DFT results

1. amorphous gallium zinc oxide with Ga:Zn = 1:1: HSE06 (remark: a learned potential made the glass) fraction of the highest occupied orbital localized on Ga 2 %, fraction of the highest occupied orbital localized on Zn 17 %, fraction of the highest occupied orbital localized on O 81 %